Relaxed structures from a DFT study of In on Si's site near the interface of amorphous SiO2 on amorphous InGaZnO4 (model 2)

They can include metastable forms and reference structures, such as a clean host or a free molecule. Learned potentials proposed many of the starting structures, and made any amorphous part.

A periodic cell (Ga20In21O150Si34Zn20, net moment 1 μB), relaxed in r2SCAN:
245
Lattice="11 0 0 0 11 0 0 0 26.7144" pbc="T T T"
In 8.378 5.799 0.098
In 10.987 9.037 0.095
Zn 9.016 1.17 0.229
O 6.977 1.47 0.157
O 3.521 9.064 0.165
Zn 10.715 3.536 0.608
O 7.228 3.966 0.552
O 6.676 6.916 0.751
O 6.779 9.496 0.925
Zn 5.89 0.192 0.978
O 9.722 10.557 1.01
Ga 2.542 10.527 1.11
Zn 2.667 7.568 1.25
O 9.723 7.826 1.329
Zn 2.353 2.548 1.709
O 3.944 6.224 1.688
O 4.228 0.056 1.798
O 9.539 2.417 1.79
O 1.435 9.188 1.823
O 1.016 4.069 2.013
O 9.065 5.327 2.094
O 1.627 0.851 2.175
In 8.462 9.229 2.282
Zn 10.567 0.732 2.434
Zn 10.688 6.554 2.367
In 7.88 3.425 2.58
In 5.704 6.637 2.596
O 1.477 6.83 2.928
O 3.513 3.304 2.982
In 2.81 5.226 3.17
O 6.602 1.978 3.368
Ga 4.567 10.23 3.445
O 7.454 7.618 3.458
O 6.738 5.046 3.64
Ga 1.619 8.576 3.637
O 8.927 10.822 3.553
O 3.529 8.729 3.695
In 0.038 3.585 3.776
Ga 8.479 5.965 3.838
O 6.368 10.159 3.751
Zn 4.808 2.361 4.001
O 0.137 1.613 4.243
Zn 1.918 0.824 4.267
Ga 7.342 0.646 4.446
O 9.125 4.041 4.389
O 4.42 6.22 4.415
O 10.056 6.719 4.419
O 3.872 0.586 4.488
O 0.899 9.994 4.62
O 1.525 4.623 5.048
Zn 10.085 0.047 5.132
Zn 6.882 8.644 5.114
Ga 5.721 5.11 5.323
Ga 3.703 7.676 5.447
O 1.784 7.751 5.532
O 4.57 3.598 5.596
O 8.651 1.304 5.67
O 5.027 8.966 5.946
Ga 2.749 3.586 6.077
In 0.221 6.302 6.119
O 6.642 6.698 6.123
O 8.317 9.529 6.078
O 6.199 0.921 6.199
O 2.332 1.771 6.203
In 9.03 3.242 6.406
O 7.03 4.195 6.397
In 4.326 0.005 6.489
Ga 1.086 9.437 6.464
O 10.966 10.931 6.906
O 3.964 6.632 7.027
O 9.529 5.281 7.071
Zn 6.126 2.655 7.213
O 2.694 9.849 7.243
Zn 7.877 0.358 7.297
Ga 0.873 1.455 7.35
Ga 7.728 5.763 7.327
O 10.885 2.994 7.373
O 10.866 8.272 7.426
Zn 5.561 7.695 7.476
Ga 9.053 8.8 7.562
O 2.771 4.054 7.845
O 7.983 2.252 8.116
O 1.06 6.061 8.162
Ga 2.949 5.892 8.339
O 8.244 7.351 8.356
O 4.448 0.581 8.548
Zn 0.12 4.405 8.701
Zn 3.357 2.433 8.782
O 8.376 10.096 8.755
O 5.356 3.044 8.938
O 1.693 1.388 8.994
O 5.431 8.72 9.005
O 7.141 5.23 9.073
Ga 0.643 7.757 9.228
In 3.546 9.665 9.151
O 2.564 7.713 9.551
Ga 8.595 2.662 9.803
O 4.052 5.635 9.831
Ga 8.719 6.121 9.823
Ga 5.613 4.61 9.918
O 9.503 4.343 10.049
O 0.483 9.521 9.964
Zn 9.83 10.551 10.023
O 9.99 1.487 10.052
O 10.37 6.965 10.301
In 7.047 8.919 10.259
In 5.294 1.278 10.417
Ga 0.725 1.964 10.438
O 1.13 3.805 10.613
O 3.674 2.554 10.738
O 7.323 2.094 11.047
O 3.492 10.516 11.034
Ga 3.622 7.039 11.135
O 7.857 7.121 11.127
O 6.088 10.553 11.283
Ga 2.81 3.928 11.54
O 8.739 9.707 11.484
O 5.706 4.639 11.749
In 1.552 10.011 11.688
Zn 10.637 4.636 11.777
O 5.242 7.796 11.816
O 0.975 1.001 11.944
O 2.858 5.67 12.227
In 9.618 7.888 12.273
O 2.658 8.221 12.319
In 7.602 0.339 12.437
Zn 6.91 3.358 12.702
In 6.654 6.35 12.7
In 4.379 9.581 12.749
O 10.691 6.187 12.968
O 8.076 4.808 13.057
O 10.674 3.306 13.207
Zn 1.411 6.96 13.231
O 2.85 3.299 13.282
O 0.259 9.017 13.257
O 6.142 1.775 13.426
In 1.17 1.976 13.741
O 8.958 0.637 13.829
O 8.108 7.644 13.799
O 2.37 10.51 13.761
In 3.517 5.006 14.219
O 5.601 10.424 14.156
O 5.28 6.219 14.378
Si 1.087 9.815 14.449
In 9.495 4.376 14.512
Si 5.621 0.942 14.74
O 0.142 0.017 15.001
O 2.22 6.425 15.082
Si 9.5 10.979 15.169
O 4.167 1.459 15.252
Si 8.166 8.08 15.362
O 8.052 3.201 15.452
O 8.964 9.478 15.461
O 1.71 2.514 15.596
O 4.021 8.225 15.595
Si 5.301 7.227 15.686
O 1.417 8.83 15.673
O 6.606 8.128 15.83
O 6.62 1.095 16.011
Si 2.524 7.721 16.037
Si 3.195 2.4 16.115
O 3.955 3.944 16.135
O 10.353 4.912 16.262
O 8.865 7.024 16.339
O 9.2 0.916 16.43
Si 7.949 1.956 16.445
O 5.071 6.221 16.93
Si 9.519 5.842 17.25
Si 4.686 4.735 17.416
O 2.508 7.557 17.633
O 3.111 1.979 17.656
O 5.968 3.948 17.904
O 7.959 2.412 18.01
O 8.329 5.088 18.068
O 0.715 0.849 18.447
O 10.463 6.525 18.368
Si 7.452 3.832 18.557
O 3.647 4.824 18.627
Si 1.995 1.831 18.804
Si 2.625 7.965 19.198
O 1.396 3.249 19.294
O 9.857 9.835 19.364
O 3.025 9.511 19.451
Si 10.846 0.121 19.62
Si 10.907 6.69 19.9
O 3.753 7.08 19.926
O 1.241 7.592 19.922
O 2.887 1.138 19.973
Si 3.844 5.485 20.103
O 7.386 3.807 20.177
O 9.931 1.217 20.416
Si 2.573 10.653 20.522
O 0.155 5.224 20.576
Si 1.292 4.069 20.686
O 5.299 5.251 20.691
O 9.819 7.556 20.739
O 0.976 10.557 20.651
Si 9.336 9.091 20.753
O 2.695 4.821 21.019
O 7.738 9.132 21.076
Si 6.501 4.441 21.371
O 1.04 2.949 21.832
Si 9.391 0.709 21.866
O 7.77 0.63 21.993
O 9.85 10.116 21.957
O 3.215 10.523 21.972
O 5.827 3.271 22.262
O 7.342 5.466 22.269
Si 7.254 10.096 22.313
O 5.666 9.934 22.39
O 10.032 1.665 22.993
Si 4.386 10.65 23.048
Si 0.487 2.351 23.214
O 4.834 1.145 23.444
O 9.619 5.03 23.431
O 8.755 7.437 23.409
Si 8.239 5.896 23.537
Si 5.281 2.674 23.633
O 7.849 9.798 23.804
O 1.383 1.264 24.042
O 3.933 3.42 24.205
O 0.512 3.55 24.285
O 0.928 6.073 24.299
Si 8.857 8.687 24.431
O 3.852 9.94 24.39
Si 10.778 4.951 24.526
O 6.443 2.86 24.764
O 3.222 7.368 24.827
O 7.532 5.635 24.94
O 10.308 9.162 24.877
Si 2.049 6.411 25.413
Si 3.993 8.687 25.385
O 5.58 8.366 25.457
Si 1.202 1.29 25.666
Si 3.447 3.56 25.736
O 8.156 8.185 25.839
O 2.728 4.99 25.945
O 10.228 4.958 26.075
O 10.778 1.849 26.204
O 2.373 2.386 26.275
O 1.529 10.832 26.277
Si 6.354 2.933 26.381
O 1.298 7.181 26.619
Si 6.719 8.267 26.567
O 4.748 3.205 26.687

A periodic cell (Ga20In21O150Si34Zn20, charge -1), relaxed in r2SCAN:
245
Lattice="11 0 0 0 11 0 0 0 26.7144" pbc="T T T"
In 8.361 5.869 0.118
In 0.017 9.029 0.087
Zn 9.006 1.144 0.214
O 6.999 1.499 0.158
O 3.503 9.055 0.168
O 7.19 4.016 0.549
Zn 10.671 3.544 0.605
O 6.657 7.007 0.77
O 6.821 9.604 0.957
O 9.755 10.539 0.98
Ga 2.567 10.529 1.108
Zn 2.682 7.562 1.268
O 9.729 7.783 1.284
Zn 6.062 0.384 1.387
Zn 2.312 2.551 1.715
O 3.959 6.209 1.691
O 4.249 0.028 1.817
O 9.51 2.403 1.764
O 1.447 9.187 1.823
O 0.983 4.067 2.006
O 1.628 0.84 2.149
O 9.05 5.318 2.079
Zn 10.698 6.522 2.349
In 8.498 9.191 2.271
Zn 10.56 0.719 2.412
In 7.86 3.416 2.554
In 5.706 6.631 2.614
O 3.522 3.298 2.937
O 1.488 6.816 2.899
O 6.556 1.843 3.169
In 2.818 5.216 3.174
O 7.472 7.589 3.462
Ga 4.54 10.18 3.453
O 8.909 10.794 3.514
O 6.728 5.014 3.632
Ga 1.625 8.549 3.637
O 3.537 8.669 3.687
O 6.349 10.134 3.74
In 0.027 3.584 3.787
Ga 8.492 5.937 3.844
Zn 4.79 2.31 3.961
Zn 1.908 0.801 4.244
O 0.125 1.603 4.184
Ga 7.338 0.623 4.422
O 9.099 4.037 4.362
O 4.414 6.197 4.437
O 10.088 6.698 4.377
O 3.867 0.553 4.482
O 0.921 9.979 4.6
O 1.537 4.619 5.014
Zn 10.066 0.077 5.103
Zn 6.881 8.622 5.112
Ga 5.721 5.088 5.325
O 4.579 3.56 5.525
O 1.791 7.724 5.521
Ga 3.702 7.65 5.477
O 8.628 1.376 5.578
O 5.028 8.945 5.945
Ga 2.761 3.557 6.021
O 8.32 9.548 6.038
O 6.194 0.921 6.146
O 2.29 1.767 6.108
In 0.221 6.3 6.12
O 6.625 6.713 6.107
In 9.027 3.273 6.416
O 7.003 4.208 6.429
Ga 1.087 9.464 6.442
In 4.348 10.981 6.475
O 10.953 10.951 6.874
O 9.479 5.345 6.973
O 3.972 6.631 7.082
Zn 7.912 0.392 7.229
Zn 6.142 2.631 7.236
O 2.708 9.817 7.214
Ga 0.849 1.5 7.288
O 10.919 3.081 7.335
Ga 7.701 5.8 7.332
O 10.892 8.284 7.395
Zn 5.567 7.7 7.508
Ga 9.091 8.819 7.504
O 2.835 4.017 7.778
O 8.014 2.236 8.066
O 1.073 6.074 8.168
Ga 2.937 5.811 8.328
O 8.25 7.411 8.335
O 4.485 0.55 8.524
O 8.457 10.138 8.696
Zn 3.374 2.407 8.772
Zn 0.13 4.428 8.83
O 1.717 1.329 8.887
O 5.424 2.998 8.984
O 5.444 8.752 9.028
O 6.998 5.424 9.069
In 3.524 9.693 9.139
Ga 0.678 7.773 9.22
O 2.615 7.726 9.599
Ga 8.616 2.687 9.738
Ga 8.738 6.16 9.822
O 10.04 1.55 9.927
O 9.399 4.389 9.856
Ga 5.593 4.586 9.896
O 3.89 5.453 9.918
O 0.622 9.56 9.914
Zn 9.981 10.618 9.896
In 7.177 8.992 10.125
Ga 0.785 2.039 10.294
O 10.346 7.093 10.262
In 5.274 1.26 10.43
O 1.214 3.827 10.48
O 3.615 2.482 10.755
O 7.409 2.041 11.045
O 3.56 10.567 11.037
Ga 3.582 7.08 11.146
O 7.885 7.22 11.104
Ga 2.892 4.077 11.344
O 6.189 10.533 11.316
O 8.872 9.824 11.393
O 5.653 4.611 11.742
In 1.599 10.074 11.708
O 0.897 1.02 11.776
O 5.241 7.681 11.799
O 2.798 5.779 12.239
In 9.646 8.015 12.241
In 7.776 0.369 12.421
O 2.736 8.377 12.409
Zn 6.901 3.314 12.605
In 6.726 6.293 12.626
In 4.607 9.547 12.591
O 8.104 4.718 12.915
Zn 9.982 4.739 12.921
O 10.741 6.448 13.032
O 3.038 3.42 13.161
Zn 1.469 7.083 13.248
O 0.261 9.201 13.261
In 1.598 1.976 13.434
O 6.265 1.713 13.463
O 10.844 3.172 13.571
O 8.131 7.549 13.764
O 2.108 10.932 13.845
In 3.607 5.106 14.126
O 5.358 10.421 14.243
O 8.485 10.807 14.195
O 5.42 6.139 14.415
Si 0.98 9.992 14.515
Si 5.562 0.938 14.727
O 4.108 1.598 15.139
O 2.323 6.498 15.055
O 10.885 10.895 15.309
Si 8.351 7.599 15.364
O 1.652 2.503 15.512
Si 9.32 10.414 15.48
In 10.568 3.108 15.588
O 1.667 8.97 15.557
O 8.644 2.526 15.718
O 4.238 8.171 15.657
O 9.34 8.814 15.745
Si 5.455 7.105 15.751
O 8.96 6.268 16.046
Si 2.679 7.8 15.974
O 6.853 7.837 15.979
O 6.424 1.121 16.09
Si 3.15 2.451 16.088
O 3.852 3.985 16.157
Si 7.893 1.487 16.677
O 8.761 0.121 16.823
O 10.755 4.554 16.95
O 5.141 6.119 16.995
Si 4.67 4.659 17.446
Si 9.549 5.512 17.363
O 3.025 1.96 17.601
O 2.552 7.603 17.566
O 5.902 3.75 17.873
O 8.318 4.725 18.063
O 7.794 2.083 18.193
O 0.661 0.885 18.459
O 10.086 6.589 18.454
Si 7.348 3.573 18.603
O 3.662 4.779 18.682
Si 1.976 1.831 18.813
Si 2.585 7.965 19.135
O 1.407 3.249 19.315
O 2.973 9.507 19.435
O 9.853 9.838 19.418
Si 10.816 0.14 19.651
O 1.158 7.574 19.751
O 2.902 1.124 19.937
Si 10.808 6.709 19.885
O 3.683 7.085 19.914
Si 3.818 5.5 20.132
O 7.252 3.7 20.211
O 9.904 1.245 20.434
O 0.116 5.232 20.515
Si 2.567 10.652 20.512
Si 1.261 4.093 20.691
O 5.271 5.307 20.745
O 0.971 10.604 20.666
Si 9.341 9.118 20.82
O 9.862 7.598 20.859
O 2.653 4.853 21.043
O 7.741 9.154 21.124
Si 6.439 4.423 21.404
O 0.995 2.982 21.839
Si 9.361 0.752 21.892
O 3.233 10.523 21.945
O 7.741 0.658 22.009
O 9.849 10.17 21.998
O 5.725 3.277 22.283
O 7.351 5.406 22.279
O 5.664 9.93 22.435
Si 7.248 10.121 22.357
O 9.993 1.721 23.009
Si 4.366 10.64 23.066
Si 0.459 2.385 23.234
O 9.641 5.105 23.432
O 8.654 7.469 23.407
O 4.803 1.132 23.475
Si 8.222 5.905 23.549
Si 5.234 2.666 23.667
O 7.871 9.855 23.837
O 1.356 1.283 24.037
O 3.888 3.409 24.229
O 0.494 3.58 24.3
O 0.962 6.084 24.304
Si 8.839 8.697 24.449
O 3.781 9.909 24.367
Si 10.783 4.995 24.544
O 6.418 2.872 24.764
O 3.28 7.336 24.852
O 10.32 9.1 24.861
O 7.532 5.633 24.954
Si 2.078 6.408 25.43
Si 3.996 8.694 25.399
O 5.596 8.467 25.472
Si 1.189 1.286 25.67
Si 3.432 3.55 25.769
O 8.139 8.227 25.86
O 2.724 4.983 25.978
O 10.218 4.996 26.082
O 10.763 1.849 26.19
O 2.352 2.382 26.282
O 1.536 10.829 26.263
Si 6.353 2.944 26.389
O 1.319 7.188 26.617
Si 6.713 8.379 26.61
O 4.74 3.19 26.696

A periodic cell (Ga20In21O150Si34Zn20, charge -1), relaxed in r2SCAN:
245
Lattice="11 0 0 0 11 0 0 0 26.7144" pbc="T T T"
O 6.985 1.475 0.143
In 8.389 5.822 0.107
In 10.996 9.033 0.082
Zn 9.022 1.16 0.223
O 3.518 9.064 0.153
O 7.23 3.978 0.54
Zn 10.705 3.533 0.611
O 6.681 6.941 0.743
O 6.792 9.523 0.918
O 9.739 10.546 0.984
Zn 5.926 0.237 1.067
Ga 2.543 10.53 1.103
Zn 2.672 7.569 1.248
O 9.719 7.803 1.295
Zn 2.338 2.546 1.719
O 3.952 6.226 1.675
O 4.227 0.05 1.798
O 9.524 2.408 1.771
O 1.435 9.184 1.808
O 1.004 4.066 2.012
O 9.065 5.323 2.087
O 1.619 0.847 2.153
In 8.476 9.222 2.27
Zn 10.553 0.724 2.439
Zn 10.689 6.55 2.364
In 7.875 3.424 2.576
In 5.707 6.643 2.592
O 3.542 3.321 2.928
O 1.483 6.828 2.909
In 2.822 5.229 3.171
O 6.58 1.957 3.309
O 7.461 7.619 3.448
Ga 4.556 10.232 3.454
O 8.92 10.815 3.524
O 6.735 5.046 3.631
Ga 1.618 8.572 3.63
O 3.527 8.724 3.676
O 6.36 10.167 3.736
In 0.04 3.593 3.79
Ga 8.479 5.96 3.839
Zn 4.799 2.367 3.995
O 0.138 1.618 4.223
Zn 1.906 0.815 4.268
Ga 7.34 0.656 4.432
O 9.118 4.048 4.377
O 4.424 6.233 4.4
O 10.064 6.719 4.398
O 3.859 0.597 4.478
O 0.911 9.995 4.603
O 1.53 4.626 5.037
Zn 10.063 0.064 5.132
Zn 6.88 8.657 5.103
Ga 5.71 5.114 5.322
Ga 3.7 7.687 5.438
O 1.779 7.747 5.517
O 8.629 1.344 5.628
O 4.542 3.617 5.561
O 5.022 8.979 5.928
Ga 2.739 3.589 6.092
In 0.213 6.31 6.121
O 6.639 6.708 6.106
O 8.319 9.542 6.058
O 6.183 0.935 6.188
O 2.328 1.772 6.208
In 9.031 3.246 6.411
O 7.014 4.201 6.392
Ga 1.079 9.45 6.449
In 4.314 0.03 6.488
O 10.961 10.934 6.899
O 9.515 5.294 7.032
O 3.964 6.634 7.004
Zn 6.153 2.653 7.243
O 2.693 9.84 7.224
Zn 7.878 0.383 7.275
Ga 7.723 5.772 7.313
Ga 0.866 1.453 7.358
O 10.908 3.015 7.358
O 10.861 8.278 7.408
Zn 5.558 7.705 7.462
Ga 9.048 8.816 7.547
O 2.758 4.074 7.853
O 8.037 2.256 8.109
O 1.053 6.069 8.157
Ga 2.951 5.915 8.332
O 8.243 7.363 8.337
O 4.441 0.575 8.543
Zn 0.18 4.382 8.729
O 8.371 10.108 8.739
Zn 3.335 2.445 8.796
O 5.373 3.045 8.947
O 1.673 1.362 9
O 5.426 8.715 8.998
O 7.158 5.237 9.061
In 3.543 9.675 9.139
Ga 0.64 7.767 9.214
O 2.559 7.717 9.531
Ga 8.613 2.673 9.796
O 4.094 5.682 9.793
Ga 8.725 6.13 9.806
Ga 5.62 4.61 9.896
O 9.518 4.354 10.045
O 0.476 9.525 9.958
Zn 9.826 10.559 10.005
O 9.993 1.49 10.085
In 7.04 8.934 10.249
O 10.363 6.987 10.285
In 5.3 1.325 10.388
Ga 0.738 1.943 10.457
O 1.126 3.792 10.629
O 3.636 2.515 10.763
O 7.341 2.113 11.049
O 3.473 10.495 11.028
Ga 3.636 7.036 11.117
O 7.857 7.128 11.115
O 6.081 10.584 11.258
O 8.732 9.713 11.471
Ga 2.813 3.888 11.568
O 5.705 4.649 11.734
In 1.543 10.002 11.686
Zn 10.623 4.622 11.789
O 5.247 7.808 11.813
O 0.976 0.993 11.976
O 2.88 5.653 12.203
In 9.617 7.892 12.258
O 2.654 8.202 12.302
In 7.608 0.356 12.412
Zn 6.903 3.366 12.683
In 6.658 6.354 12.684
In 4.375 9.591 12.731
O 10.695 6.195 12.942
O 8.065 4.816 13.075
O 10.644 3.297 13.222
Zn 1.416 6.944 13.197
O 2.821 3.317 13.329
O 0.255 9.018 13.255
O 6.166 1.776 13.437
O 8.942 0.597 13.84
In 1.146 1.992 13.764
O 8.114 7.653 13.798
O 2.386 10.478 13.768
O 5.596 10.418 14.145
In 3.529 5.024 14.204
O 5.284 6.237 14.373
Si 1.089 9.808 14.446
In 9.462 4.35 14.532
Si 5.635 0.932 14.736
O 0.145 0.01 15.001
O 2.225 6.429 15.072
O 4.184 1.462 15.248
Si 9.502 10.96 15.178
Si 8.167 8.073 15.363
O 8.037 3.191 15.488
O 8.987 9.456 15.496
O 1.706 2.463 15.634
O 4.017 8.233 15.604
Si 5.302 7.241 15.68
O 1.405 8.825 15.68
O 6.605 8.144 15.828
O 6.623 1.053 16.021
Si 2.52 7.721 16.028
Si 3.207 2.396 16.109
O 3.96 3.947 16.129
O 10.381 4.931 16.241
O 8.827 6.995 16.348
O 9.204 0.905 16.437
Si 7.941 1.934 16.451
O 5.076 6.227 16.922
Si 9.534 5.83 17.238
Si 4.698 4.738 17.403
O 2.506 7.549 17.628
O 3.153 1.99 17.662
O 5.986 3.966 17.898
O 7.933 2.369 18.029
O 8.379 5.046 18.082
O 0.741 0.852 18.433
O 10.47 6.539 18.355
Si 7.466 3.811 18.553
O 3.663 4.826 18.621
Si 2.02 1.837 18.79
Si 2.631 7.965 19.187
O 1.411 3.251 19.284
O 9.875 9.84 19.348
O 3.033 9.512 19.438
Si 10.864 0.127 19.601
Si 10.915 6.695 19.885
O 3.761 7.085 19.918
O 1.25 7.596 19.92
O 2.902 1.141 19.968
Si 3.856 5.489 20.093
O 7.387 3.799 20.176
O 9.947 1.224 20.394
Si 2.585 10.655 20.509
O 0.164 5.227 20.559
O 0.988 10.562 20.64
Si 1.302 4.073 20.674
O 5.309 5.26 20.69
O 9.828 7.562 20.727
Si 9.349 9.098 20.735
O 2.704 4.827 21.009
O 7.75 9.142 21.056
Si 6.505 4.437 21.367
Si 9.401 0.719 21.843
O 1.049 2.956 21.821
O 9.86 10.126 21.937
O 7.779 0.639 21.965
O 3.23 10.522 21.957
O 5.821 3.268 22.251
O 7.345 5.455 22.273
Si 7.268 10.106 22.296
O 5.68 9.938 22.377
O 10.037 1.675 22.971
Si 4.398 10.648 23.039
Si 0.493 2.357 23.203
O 4.847 1.142 23.439
O 9.63 5.049 23.425
O 8.738 7.449 23.391
Si 8.243 5.903 23.537
Si 5.286 2.674 23.629
O 7.87 9.819 23.783
O 1.385 1.268 24.029
O 3.936 3.415 24.196
O 0.512 3.555 24.271
O 0.942 6.072 24.289
Si 8.861 8.695 24.418
O 3.852 9.933 24.37
Si 10.785 4.958 24.523
O 6.452 2.868 24.751
O 3.238 7.365 24.816
O 7.548 5.646 24.943
O 10.322 9.144 24.855
Si 2.063 6.411 25.405
O 5.587 8.383 25.449
Si 3.998 8.69 25.378
Si 1.206 1.292 25.657
Si 3.453 3.556 25.731
O 8.154 8.21 25.824
O 2.74 4.989 25.933
O 10.235 4.961 26.069
O 10.781 1.853 26.187
O 2.376 2.388 26.261
O 1.54 10.832 26.256
Si 6.365 2.938 26.373
O 1.31 7.182 26.605
Si 6.723 8.295 26.564
O 4.757 3.202 26.672

A periodic cell (Ga20In21O150Si34Zn20, charge +1), relaxed in r2SCAN:
245
Lattice="11 0 0 0 11 0 0 0 26.7144" pbc="T T T"
In 8.421 5.846 0.128
In 10.997 9.013 0.061
Zn 9.041 1.149 0.221
O 7.01 1.493 0.155
O 3.519 9.027 0.155
Zn 10.736 3.521 0.581
O 7.24 3.992 0.57
O 6.686 6.933 0.769
O 6.761 9.504 0.924
Zn 5.906 0.222 0.964
O 9.735 10.522 0.985
Ga 2.551 10.495 1.083
Zn 2.675 7.534 1.233
O 9.717 7.767 1.277
Zn 2.366 2.515 1.696
O 3.946 6.2 1.717
O 4.241 0.02 1.774
O 9.581 2.407 1.815
O 1.446 9.154 1.812
O 1.04 4.051 1.992
O 1.633 0.815 2.148
O 9.089 5.309 2.114
In 8.462 9.184 2.239
Zn 10.572 0.667 2.422
Zn 10.697 6.541 2.363
In 7.886 3.407 2.56
In 5.711 6.62 2.608
O 3.476 3.254 3.035
O 1.472 6.803 2.956
In 2.8 5.191 3.168
O 6.61 1.934 3.311
Ga 4.575 10.187 3.413
O 7.462 7.59 3.466
O 8.926 10.742 3.527
O 6.742 5.022 3.649
Ga 1.639 8.552 3.62
In 0.008 3.503 3.701
O 3.542 8.685 3.72
Ga 8.49 5.944 3.841
O 6.361 10.109 3.778
Zn 4.833 2.317 3.976
Zn 1.925 0.761 4.222
O 0.15 1.553 4.238
O 3.874 0.551 4.443
Ga 7.358 0.606 4.394
O 9.13 4.02 4.379
O 10.046 6.73 4.443
O 4.42 6.178 4.465
O 0.938 9.936 4.634
O 1.505 4.568 5.03
Zn 6.903 8.62 5.129
Zn 10.083 10.993 5.112
Ga 5.745 5.077 5.329
Ga 3.709 7.636 5.48
O 8.633 1.262 5.616
O 4.599 3.547 5.599
O 1.784 7.691 5.589
Ga 2.755 3.5 5.992
O 5.028 8.917 5.982
In 0.259 6.228 6.067
O 8.327 9.488 6.144
O 6.181 0.899 6.172
O 2.35 1.692 6.201
O 6.673 6.696 6.155
In 9.009 3.163 6.356
O 7.058 4.197 6.419
In 4.323 10.984 6.435
Ga 1.107 9.381 6.48
O 10.939 10.842 6.903
O 9.593 5.205 7.045
O 3.945 6.614 7.119
Zn 7.844 0.32 7.246
Zn 6.106 2.632 7.184
O 2.706 9.839 7.239
Ga 0.858 1.367 7.306
O 10.866 2.895 7.32
Ga 7.797 5.76 7.309
Zn 5.573 7.657 7.497
O 10.954 8.301 7.627
Ga 9.145 8.829 7.61
O 2.7 3.972 7.766
O 7.985 2.203 8.087
Ga 2.9 5.737 8.3
O 1.046 6.049 8.276
O 8.475 7.286 8.368
O 4.466 0.594 8.502
Zn 0.02 4.373 8.53
Zn 3.284 2.35 8.698
O 8.375 10.084 8.8
O 5.356 3.087 8.901
O 1.627 1.227 8.976
O 5.423 8.692 9.025
O 7.011 5.419 9.05
In 3.584 9.713 9.119
Ga 0.636 7.681 9.372
O 2.508 7.885 9.725
Ga 8.533 2.664 9.759
Ga 5.548 4.636 9.849
O 9.399 4.38 9.948
O 3.829 5.521 9.931
Ga 8.624 6.134 9.863
O 9.972 1.575 10.081
Zn 9.754 10.685 10.08
In 7.011 9.041 10.255
In 5.241 1.399 10.354
Ga 0.75 2.005 10.376
O 0.119 9.284 10.441
O 1.13 3.839 10.489
O 3.541 2.555 10.657
O 10.49 6.741 10.656
O 7.266 2.166 11.041
O 3.487 10.604 10.994
O 7.913 7.277 11.124
Ga 3.595 7.125 11.168
O 6.042 10.668 11.278
Ga 2.859 4.099 11.362
Zn 10.72 4.871 11.415
O 8.605 9.906 11.56
O 5.67 4.738 11.676
In 1.611 10.086 11.689
O 5.295 7.811 11.766
O 0.898 1.032 11.897
In 9.672 8.212 12.121
O 2.678 5.845 12.255
O 2.82 8.423 12.425
In 7.522 0.505 12.498
Zn 6.784 3.429 12.642
In 4.54 9.677 12.631
In 6.703 6.375 12.667
O 8.072 4.788 12.999
O 2.968 3.373 13.092
O 10.758 3.276 13.293
O 0.158 4.763 13.258
Zn 1.665 7.193 13.401
O 0.354 8.756 13.443
O 6.092 1.876 13.488
In 1.488 1.927 13.643
O 8.974 0.825 13.813
O 8.527 7.436 13.755
O 2.192 10.7 13.763
In 3.381 4.976 14.248
O 5.605 10.506 14.151
O 5.194 6.152 14.267
Si 1.058 9.841 14.539
In 9.338 4.292 14.563
Si 5.569 1.01 14.781
Si 9.413 0.051 15.137
O 0.038 10.955 15.062
O 4.08 1.49 15.228
O 2.224 6.505 15.172
Si 8.285 8.044 15.257
O 8.82 9.555 15.252
O 6.671 8.009 15.432
O 1.774 2.759 15.46
O 7.914 3.201 15.509
Si 5.34 7.156 15.564
O 4.112 8.214 15.612
O 1.588 8.967 15.769
O 6.501 1.127 16.099
Si 3.186 2.488 16.126
Si 2.626 7.793 16.132
O 4.011 3.979 16.16
O 10.271 5.03 16.181
O 9.085 0.905 16.444
Si 7.855 1.966 16.515
O 8.883 7.207 16.477
O 5.229 6.209 16.865
Si 9.511 5.912 17.265
Si 4.748 4.781 17.436
O 3.017 2 17.623
O 2.619 7.605 17.712
O 5.971 3.955 17.993
O 7.956 2.433 18.067
O 8.319 5.128 18.056
O 0.672 0.871 18.448
O 10.518 6.487 18.384
Si 7.477 3.869 18.607
O 3.666 4.945 18.6
Si 1.941 1.858 18.811
O 1.361 3.286 19.288
Si 2.661 8.003 19.291
O 9.853 9.838 19.364
O 3.057 9.547 19.533
Si 10.824 0.133 19.632
Si 10.924 6.703 19.923
O 1.244 7.629 19.939
O 2.867 1.183 19.956
O 3.758 7.105 20.044
Si 3.86 5.503 20.125
O 7.457 3.859 20.223
O 9.903 1.226 20.419
O 0.18 5.255 20.627
Si 2.567 10.714 20.557
Si 1.293 4.077 20.702
O 5.319 5.228 20.677
O 9.807 7.56 20.728
O 0.97 10.595 20.659
Si 9.32 9.095 20.751
O 2.72 4.789 21.011
O 7.721 9.135 21.065
Si 6.515 4.447 21.4
O 1.035 2.943 21.829
Si 9.369 0.712 21.87
O 7.748 0.633 21.987
O 9.834 10.118 21.953
O 3.198 10.643 22.013
O 5.843 3.252 22.259
O 7.298 5.486 22.328
Si 7.229 10.099 22.3
O 5.639 9.938 22.365
O 10.022 1.659 22.997
Si 4.393 10.671 23.071
Si 0.478 2.342 23.212
O 9.601 5.033 23.442
O 8.75 7.448 23.413
O 4.9 1.133 23.52
Si 5.315 2.677 23.649
Si 8.23 5.912 23.57
O 7.824 9.805 23.791
O 1.384 1.258 24.033
O 3.954 3.413 24.205
O 0.497 3.539 24.283
O 0.927 6.057 24.287
Si 8.843 8.707 24.423
O 3.847 9.924 24.387
Si 10.77 4.944 24.523
O 6.477 2.91 24.77
O 3.221 7.346 24.809
O 10.3 9.18 24.856
O 7.549 5.67 24.987
Si 2.051 6.388 25.398
O 5.577 8.343 25.447
Si 3.991 8.663 25.369
Si 1.215 1.27 25.656
Si 3.463 3.547 25.734
O 8.15 8.225 25.842
O 2.733 4.972 25.942
O 10.239 4.954 26.08
O 10.795 1.831 26.207
O 2.393 2.364 26.269
O 1.54 10.807 26.255
Si 6.379 2.959 26.386
O 1.303 7.158 26.609
Si 6.709 8.273 26.564
O 4.764 3.201 26.692
